Simulation summary

r2SCAN with half a core hole predicts that an O atom (neighbours Ga at 1.86 Å (which has 4 O), Ga at 1.87 Å (4 O), In at 2.23 Å (5 O)) in amorphous InGaZnO4 with a low mass density of 5.24 g cm⁻³ (defect-free, quenched sample 3, 1 eV broadening, energy scale calibrated to ZnO's measured peak) (remark: such values missed their lab check; a learned potential made the glass) has an O K-edge XANES onset energy at σ = 0.25 Mb of 532.57 eV, a normalized first moment of the O K-edge XAS spectrum over 528–548 eV of 538.64 eV and an energy of the absorption maximum in the single-peaked O K-edge spectrum of 536.2 eV.